When Al4SnSiSe2 in I-4 is calculated with DFT (LDA), the formation enthalpy is -0.25 eV/atom.

When Ge6S2Te3Se in Cm, No. 8 is calculated with DFT-r2SCAN (remark: doubtful: it relaxed to a cell whose proportions differ from the given one's by over 8%), the formation enthalpy is -0.09 eV/atom.

When Rb4RhO4 in C2/m, No. 12 is calculated with DFT-PBEsol, the formation enthalpy is -1.15 eV/atom.

When SnSi2CGe2 in Imm2 is calculated with rev-vdW-DF2 (remark: doubtful: it includes the strain energy of another functional's geometry), the formation enthalpy is 0.37 eV/atom.

When TiMo3S2Se6 in P3m1, No. 156 is calculated with MS-PBEl (remark: doubtful: it includes the strain energy of another functional's geometry), the formation enthalpy is -0.72 eV/atom.

We ran WC on YAlO3 in Pnma (remark: doubtful: it includes the strain energy of another functional's geometry) and found that its formation enthalpy is -3.44 eV/atom. In the lab, it shows a formation enthalpy of -3.7589 eV/atom (perovskite, 298 K).

When Sn2V2CGe3 in Pmm2, No. 25 is calculated with PET-OMat-S (machine-learned potential), the formation enthalpy is 0.52 eV/atom.

When LaCuAl6 in P4/mmm is calculated with PET-MAD-S 1.6 (machine-learned potential), the formation enthalpy is -0.32 eV/atom.

We ran DFT-HSE06 on Ta2WReP4 in P-6m2, No. 187 (remark: doubtful: it includes the strain energy of another functional's geometry) and found that its formation enthalpy is -0.68 eV/atom.

When VNb4 in R-3m, No. 166 is calculated with DFT-HSE06 (remark: doubtful: it includes the strain energy of another functional's geometry), the formation enthalpy is 0.06 eV/atom.

When SrPtCuZn in R3m, No. 160 is calculated with r2SCAN+SOC (remark: doubtful: it includes the strain energy of another functional's geometry), the formation enthalpy is -0.52 eV/atom.

We ran SOGGA on InGa2Al3As4BiSb in Cm, No. 8 and found that its formation enthalpy is -0.12 eV/atom.